triclinic Ga2MnTeS3 (P1, triclinic) was studied in r2SCAN and HSE06 (remark: signs depend on the cell's orientation), where its piezoelectric stress constant (e11) equals -0.07 C/m², its piezoelectric stress constant (e12) equals -0.01 C/m², its piezoelectric stress constant (e13) equals -0.04 C/m², its piezoelectric stress constant (e14) equals 0.05 C/m², its piezoelectric stress constant (e15) equals 0.02 C/m² and its piezoelectric stress constant (e16) equals -0.01 C/m².
Cr3Sn2Se8 (C2/m) was studied in DFT-r2SCAN, where its vib. free energy (50 K) equals 27 meV atom⁻¹, its vib. free energy (100 K) equals 23 meV atom⁻¹, its vib. free energy (200 K) equals 2 meV atom⁻¹, its vib. free energy (298 K) equals -31 meV atom⁻¹, its vib. free energy (600 K) equals -173 meV atom⁻¹ and its vib. free energy (1000 K) equals -421 meV atom⁻¹.
Within DFT-r2SCAN, monoclinic Ti4Rb2O9 (C2/m, monoclinic) is found to have a Fröhlich α (electrons) of 7.03 and an average LO phonon energy of 71 meV.
Within DFT-r2SCAN, monoclinic Er2Na2B2TeO10 (P21/c, monoclinic) is found to have a vib. free energy (50 K) of 82 meV atom⁻¹, a vib. free energy (100 K) of 81 meV atom⁻¹, a vib. free energy (200 K) of 72 meV atom⁻¹, a vib. free energy (298 K) of 56 meV atom⁻¹, a vib. free energy (600 K) of -25 meV atom⁻¹ and a vib. free energy (1000 K) of -185 meV atom⁻¹.
Within HSE06 + spin-orbit coupling, hole-type charge carriers in tetragonal MoAl2O6 (P42/mnm, tetragonal) is found to have a Seebeck coefficient S at T = 300 K and doping concentration 1e+18 cm⁻³ of 561 μV/K, a Seebeck coefficient S at T = 300 K and doping concentration 1e+19 cm⁻³ of 364 μV/K, a Seebeck coefficient S at T = 300 K and doping concentration 1e+20 cm⁻³ of 177 μV/K and a Seebeck coefficient S at T = 300 K and doping concentration 1e+21 cm⁻³ of 48 μV/K.
trigonal AlInTeO6 (P-31c, trigonal) (at 600 K) was studied in DFT-r2SCAN, where its frequency at which the normalised accumulated lattice thermal conductivity reaches 50% equals 85 cm⁻¹ and its frequency at which the normalised accumulated lattice thermal conductivity reaches 90% equals 235 cm⁻¹.
Within r2SCAN+rVV10, orthorhombic MnOSe (Pnma, orthorhombic) (at 600 K) is found to have a median phonon MFP for thermal transport of 51 nm, a median vg (heat carriers) of 3.1 km/s and a median relaxation time of heat-carrying phonons of 14 ps.
Within DFT-r2SCAN, orthorhombic ordered BaHf0.75Ti0.25O3 (Amm2, orthorhombic) is found to have a Ba RMS displacement per axis at 0 K of 0.036 Å, a Hf RMS displacement per axis at 0 K of 0.026 Å, a Ti RMS displacement per axis at 0 K of 0.039 Å and an O RMS displacement per axis at 0 K of 0.060 Å.
orthorhombic SnSr2S3F2 (Pnma, orthorhombic) (at 600 K) was studied in DFT-r2SCAN, where its κL equals 1.1 W/m·K, its κL (isotopically pure) equals 1.1 W/m·K, its lattice thermal conductivity κL for 100 nm grains equals 0.97 W/m·K, its phonon thermal diffusivity Dph equals 0.58 mm²/s, its heat capacity at constant volume (Cv) equals 1.92 MJ/(m³ K) and its heat-capacity-weighted anharmonic phonon linewidth as a percentage of frequency equals 5.9.
monoclinic NiMg2H4 was studied in DFT-r2SCAN, where its vib. free energy (50 K) equals 127 meV atom⁻¹, its vib. free energy (100 K) equals 126 meV atom⁻¹, its vib. free energy (200 K) equals 119 meV atom⁻¹, its vib. free energy (298 K) equals 107 meV atom⁻¹, its vib. free energy (600 K) equals 43 meV atom⁻¹ and its vib. free energy (1000 K) equals -87 meV atom⁻¹.
Within DFT-r2SCAN, tetragonal LaAsO4 (I41/a, tetragonal) is found to have a Fröhlich α (electrons) of 2.87, a binding energy of the electron polaron of 164 meV, a conduction-band polaron mass of 1.4 m_0, a Fröhlich polaron coupling constant for holes of 7.39 and an average LO phonon energy of 55 meV.
Within HSE06 + spin-orbit coupling, orthorhombic GeTe (Pnma, orthorhombic) is found to have a Seebeck coefficient Sc of the undoped material at 300 K of 788 μV/K, a Seebeck coefficient Sc of the undoped material at 600 K of 459 μV/K and a Seebeck coefficient Sc of the undoped material at 900 K of 327 μV/K.